SCAN gives L12 AlCu3 (Pm-3m) a calculated bandgap of 0.00 eV.